When a (010)-oriented surface of wurtzite-derived beta-GaCuO₂ (outermost layer O, subsurface CuGa) is calculated with r2SCAN, the specific surface energy is 1.27 J m⁻².